| crystal | symmetry | system | theory | result |
|---|---|---|---|---|
| tetragonal ZnCo3Sc4 | P4/mmm, #123 | cadmium-for-zinc substitution, 1/4 substitution | SevenNet-l3i5 (machine-learned potential) | substitution energy 0.28 eV |
| triclinic In12C2PN3 | P1, #1 | - | DFT-r2SCAN | average bond length from P to its 6 closest atoms 2.631 Å |